cubic thorium dodecaboride (space group Fm-3m) (under an applied pressure of 2.5 GPa) was studied in PBEsol (remark: without LO-TO splitting), where its top optical phonon equals 983 cm⁻¹.
tetragonal Ba3Hf3Al2 (space group P-4m2) was studied in PET-MAD-S 1.6 (machine-learned potential) (remark: without LO-TO splitting), where its top optical phonon equals 228 cm⁻¹.
Within LDA, cubic Zr3Mg (space group Pm-3n) (remark: without LO-TO splitting) is found to have a top optical phonon of 269 cm⁻¹.
trigonal Ti2MoCu3 (space group P3m1) was studied in PET-OMat-S (machine-learned potential) (remark: without LO-TO splitting), where its top optical phonon equals 257 cm⁻¹.